Calculated properties

The band of the C-H stretch of CH3 bonded to Ru and Si (the higher in wavenumber of 2 such; 2 modes per cell) at the reacting site before the step SiMe3* → SiMe2* + Me* (earlier: SiMe3(NMe2) dissociates at its bond to NMe2) on bare (0001)-oriented Ru (1.0 nm² per periodic cell) was studied in GGA-PBEsol, where its d_avg of the bonds involved in the stretching mode equals 1.103 Å.

The reaction Ag(CO)* + Cl* → Ag vacancy + AgCl(CO)(g) at a top Ag atom (originally bonded to 4 Cl) on AgCl(100) slab (1.81 nm² slab cell) was studied in HSE06-D3(BJ)//r²SCAN+rVV10 (remark: not checked against measurements; the whole slab distorted, so it may not be the real surface), where its energy to desorb the etch product equals 2.12 eV.

Within LAK ΔSCF on r²SCAN geometries, a hydroxyl's O at interstitial H (charge +1) in a-In-Zn-O (cation ratio In:Zn = 1:3) (remark: a learned potential made the glass; some sites include a lasting rearrangement of the glass) is found to have a dispersion (1 s.d.) of oxygen 1s core-level shifts among 31 sites of 0.44 eV.

Within harmonic transition-state theory on RPBE//rev-vdW-DF2, dissociation of adsorbed CH3N into CH2N* and H* on Al-terminated Ni2Al3(10-11) is found to have a log10(k_f/s⁻¹) at 200 °C of 6.1, a log10(k_f/s⁻¹) at 300 °C of 7.2, a log10(k_f/s⁻¹) at 400 °C of 8.0 and a log10 of the site-normalized backward rate constant in s⁻¹ at unit coverages, 300 °C of 7.2.

a free-standing (0001) film of 7 cation layers cut from wurtzite (P63mc) AlN (2×2 cell, with 3 × (OH⁻ added on the positive face and H⁺ added on the negative face), doped with 1 Ga for Al per 33 Å² cell, dopants in the outermost cation layer at the polarization's negative face) was studied in one-shot HSE06 on r²SCAN+rVV10 orbitals and geometries (remark: the same calculation in r2SCAN+rVV10 missed its lab check), where its energy change on moving Ga from the film's middle to the site, negative if favorable equals -0.076 eV per Ga.

A metal with a share of the trapped electrons at an O vacancy holding one H (charge -1; with two electrons trapped on metals) in amorphous In-Ga-Zn oxide (In:Ga:Zn = 3:1:1) was studied in HSE06 ΔSCF on r²SCAN geometries (remark: not checked against measurements; a learned potential made the glass; most sites may ionize in a larger cell; some sites include a lasting rearrangement of the glass; most sites are probably less stable than at charge +1), where its 1σ width of the In 3d core-level shift (CLS) distribution for the 33 sites where that species is In equals 0.26 eV and its 1σ width of the Zn 2p core-level shift (CLS) distribution for the 5 sites where that species is Zn equals 0.18 eV.

Within PBE0-D3(BJ)//ωB97X-D3(BJ), dissociative electron capture by gaseous SbH2(NiPr2) to give SbH(NiPr2)⁻ and atomic hydrogen (remark: not checked against measurements) is found to have a thermochemical reaction threshold ΔE(0 K) of 1.44 eV.

the reaction Rh(CH2CHCH2)(CH2CHCH)* → Rh(CH2CHCH2)* + CH2CHCH* on Rh(100) was studied in optB88-vdW//rev-vdW-DF2 (remark: this method puts whole depositions too far uphill), where its ΔE_rxn (species adsorbed separately) equals 0.03 eV.